MACE-MPA-0 (machine-learned potential) gives Al4CoU (No. 189) (uniaxial [0001] strain of +3%, laterally clamped) an E(ε) − E(0) of 8.335 meV/atom and a σ (uniaxial, tension positive) of 5.283 GPa.
EAM (force field) gives Al11Ti5 (No. 99) (uniaxial [110] strain of +3.6%, laterally clamped) an E(ε) − E(0) of 12.02 meV/atom and a σ (uniaxial, tension positive) of 5.787 GPa.
DFT-PBEsol predicts that bronze-phase O2Ti (+2.25% [001]/[010] shear strain) has an E(ε) − E(0) of 1.094 meV/atom and a shear stress component of 1.313 GPa.
PET-OMAD-S (machine-learned potential) predicts that MoPd (No. 51) ((100)-plane biaxial strain: +1.5%) has an E(ε) − E(0) of 8.357 meV/atom and a mean biaxial stress (tension positive) of 5.851 GPa.
PET-OMat-S+D3(BJ) (machine-learned potential) predicts that palmierite-type Ba3Nb2O8 (No. 166) ((0001) biaxial strain, ε∥ = +1%, ε⊥ = 0) has an E(ε) − E(0) of 1.423 meV/atom and a mean biaxial stress (tension positive) of 1.254 GPa.
SevenNet-l3i5+D3(BJ) (machine-learned potential) predicts that NbO4Rb3 (No. 121) ((100)-plane biaxial strain: +1.5%) has an E(ε) − E(0) of 1.075 meV/atom and a mean biaxial stress (tension positive) of 0.475 GPa.
DFT-r2SCAN predicts that La2MgO6Si (No. 148) ((0001)-plane biaxial strain: -3.6%) has an E(ε) − E(0) of 38.11 meV/atom and a mean biaxial stress (tension positive) of -15.99 GPa.
MACE-MPA-0 (machine-learned potential) gives Cr3Si-type Mo3Pt ((001)-plane biaxial strain: -1%) an E(ε) − E(0) of 4.780 meV/atom and a mean biaxial stress (tension positive) of -4.951 GPa.
PET-OMat-S (machine-learned potential) predicts that Bi2Te3 (No. 43) ((100)-plane biaxial strain: -1%) (remark: doubtful: it relaxed to a cell whose proportions differ from the given one's by over 8%) has an E(ε) − E(0) of 0.883 meV/atom and a mean biaxial stress (tension positive) of -0.320 GPa.
DFT-r2SCAN predicts that stannite Cu2GeHgS4 ((110)-plane biaxial strain: -2%) has an E(ε) − E(0) of 6.836 meV/atom and a mean biaxial stress (tension positive) of -2.789 GPa.
SevenNet-0+D3(BJ) (machine-learned potential) gives ordered Mg0.5Hg0.5GeP2 (No. 82) ([001] axis strained uniaxially by -2.4%) an E(ε) − E(0) of 1.239 meV/atom and a σ (uniaxial, tension positive) of -0.738 GPa.
PET-OMAD-S (machine-learned potential) gives Al8Ir (No. 139) ((110)-plane biaxial strain: -0.75%) an E(ε) − E(0) of 0.986 meV/atom and a mean biaxial stress (tension positive) of -1.378 GPa.
DFT-PBEsol predicts that Ag3Cu5 (No. 10) ((001)-plane biaxial strain: +1.5%) has an E(ε) − E(0) of 1.980 meV/atom and a mean biaxial stress (tension positive) of 1.613 GPa.
PET-OMat-S (machine-learned potential) gives CrNi3Pt4 (No. 139) ([001] axis strained uniaxially by -1.2%) an E(ε) − E(0) of 0.934 meV/atom and a σ (uniaxial, tension positive) of -1.829 GPa.
GFN1-xTB (tight binding) gives PbTi3O7 (P21/m) (+3% uniaxial strain along [010]) an E(ε) − E(0) of 4.966 meV/atom and a σ (uniaxial, tension positive) of 4.790 GPa.
MS1 gives fcc Au (uniaxial [110] strain of +2.4%, laterally clamped) (remark: doubtful: the k-mesh, or the interpolation on it, may be too coarse) an E(ε) − E(0) of 4.150 meV/atom and a σ (uniaxial, tension positive) of 3.323 GPa.
MACE-MPA-0 (machine-learned potential) predicts that Al6CoCu3 (No. 156) ([1-100] axis strained uniaxially by -1.5%) has an E(ε) − E(0) of 1.771 meV/atom and a σ (uniaxial, tension positive) of -2.663 GPa.
SevenNet-0 (machine-learned potential) gives InNSc2 (No. 166) (uniaxial [0001] strain of +2%, laterally clamped) an E(ε) − E(0) of 3.909 meV/atom and a σ (uniaxial, tension positive) of 3.510 GPa.
DFT-r2SCAN predicts that Hg3ZnSTe3 (R3m) (+3.6% shear strain between [11-20] and [0001]) has an E(ε) − E(0) of 0.574 meV/atom and a shear stress component of 0.330 GPa.
DFT-r2SCAN predicts that ordered Zn0.6Hg0.4S0.8Te0.2 (No. 44) ((001)-plane biaxial strain: -0.8%) has an E(ε) − E(0) of 0.669 meV/atom and a mean biaxial stress (tension positive) of -0.528 GPa.
PET-OMat-S (machine-learned potential) predicts that AuRhTa (No. 107) ((001)-plane biaxial strain: -3.6%) has an E(ε) − E(0) of 47.21 meV/atom and a mean biaxial stress (tension positive) of -12.29 GPa.
MEAM (force field) predicts that TiCo8 (I4/mmm) (-0.8% uniaxial strain along [001]) has an E(ε) − E(0) of 0.309 meV/atom and a σ (uniaxial, tension positive) of -1.101 GPa.
AM05 gives In2Al4As5Bi (P3m1) (-2.25% biaxial strain in the (0001) plane) an E(ε) − E(0) of 11.04 meV/atom and a mean biaxial stress (tension positive) of -3.066 GPa.
MEAM (force field) predicts that Al2Pd (No. 225) ((110)-plane biaxial strain: -0.5%) has an E(ε) − E(0) of 0.283 meV/atom and a mean biaxial stress (tension positive) of -0.592 GPa.